LiCuNp2O2Te2 (space group P-4m2) by r2SCAN → oxygen 2p occupation number per atom 4.7, barycentre of the filled part of the O 2p band referenced to the valence band edge Ev -4.84 eV, tellurium 5s occupation number per atom 1.7, barycentre of the filled part of the Te 5s band referenced to the valence band edge Ev -11.60 eV, tellurium 5p occupation number per atom 4.8, barycentre of the filled part of the Te 5p band referenced to the valence band edge Ev -3.13 eV
C9H21O4P (space group P63) by r2SCAN+rVV10 → heat of formation -0.4 eV per atom
YCuPb (space group No. 186) by r2SCAN → average Bader volume of Y 16.6 Å^3, average Bader volume of Cu 18.9 Å^3, average Bader volume of Pb 31.7 Å^3
Sr2Sc2Sb2S (space group No. 139) by r2SCAN+rVV10 → L* (CIELAB colour) 65, a* (CIELAB colour) 0.00, b* -3, chroma in the CIE L*a*b* colour space 3
Y3NiPd (space group No. 12) by r2SCAN → electric field gradient Vzz at Ni 4.94 ×10²¹ V/m², asymmetry parameter of the electric field gradient at Ni 0.22, Ni NQCC (absolute value) 19.3 MHz, highest zero-field quadrupole resonance frequency of the Ni nuclei 9.75 MHz, electric field gradient Vzz at Pd 8.90 ×10²¹ V/m², asymmetry parameter of the electric field gradient at Pd 0.25
Sr2Pd3As3 (space group No. 71) by r2SCAN → V/N 21 Å3/atom
YTiP (space group P4/nmm) by r2SCAN → interstitial electron count per f.u. 0.02
AuTaS2 (space group P-6m2) by HSE06 → theoretical energy gap 0.0 eV
Rb2BrF7 (space group No. 15) by r2SCAN → electron density-of-states effective mass 15 m0, Nc at 300 K 1.5e+21 cm⁻³, energy distance from the lowest conduction band to the next 0.00 eV, hole effective mass mh* 36 m0, density-of-states mass md* for holes 23 m0, VB effective density of states at 300 K 2.8e+21 cm⁻³
Li2Ba2TeO6 (space group No. 166) by r2SCAN → mean net atomic charge of Li from Bader analysis 0.88 e, mean net atomic charge of Ba from Bader analysis 1.59 e, mean net atomic charge of Te from Bader analysis 3.43 e, mean net atomic charge of O from Bader analysis -1.40 e
Gd2MnSbO7 (space group Imma) by r2SCAN+U → gadolinium 5d occupation number per atom 1.1, barycentre of the filled part of the Gd 5d band referenced to the valence band edge Ev -4.26 eV, gadolinium 4f occupation number per atom 7.1, barycentre of the filled part of the Gd 4f band referenced to the valence band edge Ev -3.98 eV, manganese 3d occupation number per atom 4.9, barycentre of the filled part of the Mn 3d band referenced to the valence band edge Ev -3.93 eV
aragonite-type europium(II) carbonate by r2SCAN → slope of Eg versus pressure -61.1 meV/GPa, theoretical hydrostatic deformation potential of the gap (dE_g/dlnV) 3.85 eV, theoretical derivative of the smallest direct gap with respect to ln V 3.85 eV, d ln M/d ln V 0.00, inverse volume compressibility 63.0 GPa